Computed values

Compound & Symmetry & Case & Theory & Photon energy of the first bright exciton, with its try's spin-orbit shift [eV] \\
\hline
Li3TlF6 & No. 159 & gap: G0W0 & derived from HSE06, and from the Bethe-Salpeter equation (on r2SCAN's bands, from G0W0's gap), with any spin-orbit correction & 5.54 \\
In4Ge(PF6)4Cl2 & No. 5 & gap: G0W0 & derived from HSE06, and from the Bethe-Salpeter equation (on r2SCAN's bands, from G0W0's gap), with any spin-orbit correction & 5.79 \\
Na3TaO4 & P2/c & gap: G0W0 & derived from the Bethe-Salpeter equation (on r2SCAN's bands, from G0W0's gap), with any spin-orbit correction & 5.66 \\
Na2CaNb4O8 & Cmce & - & the Bethe-Salpeter equation (on r2SCAN's bands, from G0W0's gap), with any spin-orbit correction & 2.14 \\
YScO2(O2) & Cm & - & derived from HSE06, and from the Bethe-Salpeter equation (on r2SCAN's bands, from G0W0's gap), with any spin-orbit correction & 5.09 \\